Computed values

According to r²SCAN+rVV10, the (0001) surface of α-quartz SiO2 with 9.7 F per nm², then 2.8 HF per nm² adsorbed (1.44 nm² surface cell) (remark: a rebuilt layer, which a real surface needn't reach) has a vacuum level shift relative to the unmodified surface, referenced to the electrostatic potential deep in the slab of 0.01 eV.
According to rev-vdW-DF2, surface-bound Al(CH3CH(CH2)CH3)3 on NiAl(100) with aluminum termination (remark: some starts fell apart, so it may be short-lived) has a shortest bond from adsorbate Al to surface Al of 2.62 Å, a minimum bond length from adsorbed-species carbon to surface aluminum of 2.18 Å, a longest Al–C bond in the adsorbed species of 2.28 Å, a longest C-C bond length in the adsorbate of 1.55 Å and an intra-adsorbate C–H bond length of 1.14 Å.
According to rev-vdW-DF2, cyclo[C(CHCHO)CHCHCHCH]* → cyclo[C(CHCH)CHCHCHCH]* + O* on Rh(100) (remark: not checked against measurements) has a reaction energy E_rxn, non-interacting separate adsorbates of -0.01 eV.
According to PBEsol ΔSCF on r²SCAN+rVV10 geometries, an O atom (bonded to C, and to 2 W of the surface) of intact adsorbed RuCpEt(CO)2 on bare W(110) (coverage 0.88 per nm²) (remark: not checked against measurements) has a core-level O 1s binding-energy shift (relative to O bonded to C in gaseous RuCpEt(CO)2, after adding the adsorbate-free surface's work function) of -2.20 eV.
According to rev-vdW-DF2, SiH3Cl adsorbed on Si-terminated CoSi2(111) precovered with 3.4 acac per nm² (1.49 nm² cell, acac: acetylacetonate) (remark: the layer has a lower arrangement that the search missed) has a net QTAIM charge on the adsorbate of -0.01 e, an adsorption-induced work function change of 0.38 eV and a wavenumber of the stiffest harmonic adsorbate mode of 2221 cm^-1.
According to hybrid DFT (HSE06), Pt on Ga's site in wurtzite GaN (P63mc) (charge +2, spin 1/2, about Cs symmetry, nucleus: N with 1 Pt at 1.96 Å and 3 Ga at 2.01 to 2.03 Å, 1.96 Å from the atom with the most spin) has a ¹⁴N isotropic hyperfine coupling constant of 2.05 MHz, an axial part b of the ¹⁴N hyperfine interaction (A∥ = a_iso + 2b) of 3.61 MHz, a quadrupolar coupling constant CQ for nitrogen-14 of 4.57 MHz, a nuclear quadrupole coupling asymmetry η of 0.03, an integrated spin magnetization in the atom's Voronoi volume of 0.061 electrons and a s contribution to the site's PAW-sphere spin magnetisation of 0.001 electrons.
According to RPBE//rev-vdW-DF2, the dissociation of MoP(PF3)* into MoP* and PF3* on Mo/N-terminated β-Mo2N(001) (remark: an earlier saddle may be higher; further bonds break past the saddle) has an intrinsic activation energy of the surface step, from the adsorbed reactant of 0.60 eV.
At the HSE06 ΔSCF level, a Zn atom (bonded to 3 O at 1.95 to 2.15 Å and 1 C at 2.13 Å; bonded to the added C; 2.0 Å into the amorphous InGaZn4O7 from the interface) at C on O's site with added H (charge 0; spin moment 1 μB; 1.4 Å into the amorphous InGaZn4O7 from the interface) in a stack of non-crystalline Al2O3 layer over a non-crystalline InGaZn4O7 underlayer (remark: atoms' shifts narrowly missed their lab check; one small model of the interface; the mean of any spin-split line; includes a wider rearrangement of the stack; atoms move off their sites) shows a Zn 2p XPS peak shift toward higher binding energy from the average position inside the amorphous InGaZn4O7 before the defect is introduced of 0.12 eV.